First-principles data

| formula | symmetry | system | theory | remark | quadrupole coupling eQVzz/h of ⁵⁵Mn [MHz] |
|---|---|---|---|---|---|
| zinc-blende GaP | F-43m, No. 216 | Mn_Ga, charge 0, spin 2, about C3v symmetry, nucleus: Mn with 4 P at 2.40 to 2.42 Å, part of the defect and with the most spin | r2SCAN on HSE06 geometries | not checked against measurements; rough, as it's sensitive to the k-mesh | 39.9 |